Crystal  Case  Method  Remark  Result
amorphous phase of Si4O5N2  one Cl2 molecule, at the bottleneck of one cell, ring of 6 Si, 3 N and 3 O atoms, centered 1.85 Å from the nearest atom of the unperturbed glass, shortest Cl–Si distance 2.66 Å  rev-vdW-DF2 on r2SCAN+rVV10 geometries  not checked against measurements; a learned potential made the glass; for the intact gas, which may also react with the glass  permeation activation energy E_P (maximum along the most favorable pathway through the glass, measured from the free gas) 2.64 eV; percolation barrier for diffusion through the glass, measured from the deepest site 3.08 eV
methyl-terminated OSG (SiCOH) with Me/Si ≈ 0.33 (Si30C10O55H30 cell)  one Kr atom, diffusion bottleneck in a single cell, its center 1.07 Å from the closest atom of the guest-free glass, closest contact d(Kr–H) = 2.66 Å  rev-vdW-DF2 on r2SCAN+rVV10 geometries  not checked against measurements; the glass is a bond-switching model  permeation activation energy E_P (maximum along the most favorable pathway through the glass, measured from the free gas) 0.48 eV; percolation barrier for diffusion through the glass, measured from the deepest site 0.68 eV
OSG (SiCOH) with one methyl group per Si atom (modeled as Si22C22O33H66)  one NH3 molecule, in the limiting constriction of one cell, whose centre lies 1.79 Å from the nearest atom of the undistorted network, shortest contact 2.21 Å for H···H  r2SCAN+rVV10  not checked against measurements; the glass is a bond-switching model; what the saddle joins is unconfirmed; the barrier is only a lower bound for its path; a lower path may be missing  permeation activation energy E_P (maximum along the most favorable pathway through the glass, measured from the free gas) 0.00 eV; percolation barrier for diffusion through the glass, measured from the deepest site 0.47 eV; ΔE_ZPE for the barrier to permeation 0.06 eV
organosilicate glass (SiCOH) with two methyl groups to three Si (modelled as Si27C18O45H54)  one CH4 molecule  r2SCAN+rVV10  not checked against measurements; the glass is a bond-switching model; in some cells the gas only turns or shifts at the saddle, or one of the path's saddles is unconfirmed, so the barrier may be too low, or a lower path may be missing, or the top is approximate, as no saddle converged, or what the saddle joins is unconfirmed, or the barrier is only a lower bound for its path  median permeation activation energy E_P (5 cells, maximum along the most favorable pathway through the glass, measured from the free gas) 0.13 eV; ZPE-corrected permeation barrier (highest point on the lowest-barrier path through the glass, relative to the free gas, median of 5 cells) 0.20 eV; median E_a for diffusion (highest transition state on the easiest route through the glass vs. the most stable site, n = 5 cells) 0.40 eV; ZPE-corrected diffusion barrier (highest point on the lowest-barrier path through the glass, relative to the most stable site, median of 5 cells) 0.42 eV
amorphous phase of Nb2O5  one Ar atom, bottleneck geometry for a single cell: centre to nearest atom of the empty glass 1.84 Å, ring composition 7 Nb and 7 O, shortest guest–glass separation Ar···O 2.46 Å  r2SCAN+rVV10  not checked against measurements; a learned potential made the glass; bonds of the glass change  permeation activation energy E_P (maximum along the most favorable pathway through the glass, measured from the free gas) 2.38 eV; percolation barrier for diffusion through the glass, measured from the deepest site 2.17 eV; ΔE_ZPE for the barrier to permeation 0.03 eV
amorphous TiO2  one He atom  r2SCAN+rVV10  not checked against measurements; a learned potential made the glass; in some cells what the saddle joins is unconfirmed, or the barrier is only a lower bound for its path  median permeation activation energy E_P (5 cells, maximum along the most favorable pathway through the glass, measured from the free gas) 1.27 eV; ZPE-corrected permeation barrier (highest point on the lowest-barrier path through the glass, relative to the free gas, median of 5 cells) 1.34 eV; median E_a for diffusion (highest transition state on the easiest route through the glass vs. the most stable site, n = 5 cells) 1.13 eV; ZPE-corrected diffusion barrier (highest point on the lowest-barrier path through the glass, relative to the most stable site, median of 5 cells) 1.17 eV
amorphous SiBCN with 8% H (modelled as Si28B24N54C8H10)  one CH4 molecule, at one cell's bottleneck, in a ring of 7 Si, 2 B and 9 N atoms, centred 1.58 Å from the nearest atom of the undisturbed glass, closest contact H to H 1.57 Å  rev-vdW-DF2 on r2SCAN+rVV10 geometries  not checked against measurements; the glass is a bond-switching model; for the intact gas, which may also react with the glass  permeation activation energy E_P (maximum along the most favorable pathway through the glass, measured from the free gas) 0.88 eV; percolation barrier for diffusion through the glass, measured from the deepest site 1.27 eV
B/P co-doped amorphous silica (3 B and 2 P per 14 Si, Si28B6P4O75 supercell)  one HF molecule  r2SCAN on r2SCAN+rVV10 geometries  not checked against measurements; the glass is a bond-switching model; for the intact gas, which may also react with the glass  median permeation activation energy E_P (5 cells, maximum along the most favorable pathway through the glass, measured from the free gas) -0.01 eV; median E_a for diffusion (highest transition state on the easiest route through the glass vs. the most stable site, n = 5 cells) 0.70 eV
phosphosilicate glass (PSG) with P:Si = 1:8 (Si32P4O74 model)  one Xe atom, bottleneck of one cell, ring = 9 Si + 1 P + 10 O, d(bottleneck center–nearest atom) = 2.3 Å in the unperturbed host, guest–host d_min = 2.79 Å for Xe···O  PBE0-D3(BJ) on r2SCAN+rVV10 geometries  not checked against measurements; the glass is a bond-switching model  permeation activation energy E_P (maximum along the most favorable pathway through the glass, measured from the free gas) 2.30 eV; percolation barrier for diffusion through the glass, measured from the deepest site 2.61 eV
a-SiOCN containing 11 at.% H (Si40O40N18C10H14 cell)  one H2 molecule, at the diffusion bottleneck of one model cell, within a ring of 9 silicon, 6 nitrogen and 3 oxygen atoms, centred 1.67 Å from the nearest atom of the undistorted glass, with a closest contact of 1.83 Å between H and H  PBE0-D3(BJ) on r2SCAN+rVV10 geometries  not checked against measurements; the glass is a bond-switching model  permeation activation energy E_P (maximum along the most favorable pathway through the glass, measured from the free gas) 0.14 eV; percolation barrier for diffusion through the glass, measured from the deepest site 0.31 eV
hydrogen-containing amorphous carbon (36 at.% H, cell formula C96H54)  one Ar atom, diffusion bottleneck in a single cell, its center 1.46 Å from the closest atom of the guest-free glass, closest contact d(Ar–H) = 1.93 Å  r2SCAN+rVV10  not checked against measurements; the glass is a bond-switching model  permeation activation energy E_P (maximum along the most favorable pathway through the glass, measured from the free gas) 3.02 eV; percolation barrier for diffusion through the glass, measured from the deepest site 3.30 eV; ΔE_ZPE for the barrier to permeation 0.04 eV
FSG dielectric (SiOF) with [F] = 7 at.% (Si36F8O68)  one N2 molecule  r2SCAN on r2SCAN+rVV10 geometries  not checked against measurements; the glass is a bond-switching model  median permeation activation energy E_P (5 cells, maximum along the most favorable pathway through the glass, measured from the free gas) 0.78 eV; median E_a for diffusion (highest transition state on the easiest route through the glass vs. the most stable site, n = 5 cells) 0.82 eV
amorphous HfO2  one Kr atom, at one cell's bottleneck, centred 1.18 Å from the nearest atom of the undisturbed glass, closest contact Kr to O 2.43 Å  PBE0-D3(BJ) on r2SCAN+rVV10 geometries  not checked against measurements; a learned potential made the glass; bonds of the glass change; the gas only turns or shifts at the saddle; the barrier is only a lower bound for its path; a lower path may be missing  permeation activation energy E_P (maximum along the most favorable pathway through the glass, measured from the free gas) 7.18 eV; percolation barrier for diffusion through the glass, measured from the deepest site 4.93 eV
a-SiCN:H (39 at.% H, Si36N22C28H54)  one Ar atom, diffusion bottleneck in a single cell, its center 2.02 Å from the closest atom of the guest-free glass, closest contact d(Ar–H) = 2.22 Å  rev-vdW-DF2 on r2SCAN+rVV10 geometries  not checked against measurements; the glass is a bond-switching model  permeation activation energy E_P (maximum along the most favorable pathway through the glass, measured from the free gas) 0.69 eV; percolation barrier for diffusion through the glass, measured from the deepest site 0.74 eV
amorphous SiO2 (densified)  one H2 molecule, bottleneck geometry for a single cell: centre to nearest atom of the empty glass 1.85 Å, ring composition 6 Si and 6 O, shortest guest–glass separation H···O 2.06 Å  r2SCAN+rVV10  not checked against measurements; the glass is a bond-switching model  permeation activation energy E_P (maximum along the most favorable pathway through the glass, measured from the free gas) 1.05 eV; percolation barrier for diffusion through the glass, measured from the deepest site 1.11 eV; ΔE_ZPE for the barrier to permeation 0.18 eV
sp²-bonded a-BN  one Xe atom, bottleneck geometry for a single cell: centre to nearest atom of the empty glass 0.94 Å, ring composition 7 B and 7 N, shortest guest–glass separation Xe···N 2.58 Å  r2SCAN on r2SCAN+rVV10 geometries  not checked against measurements; the glass is a bond-switching model; bonds of the glass change  permeation activation energy E_P (maximum along the most favorable pathway through the glass, measured from the free gas) 8.06 eV; percolation barrier for diffusion through the glass, measured from the deepest site 8.05 eV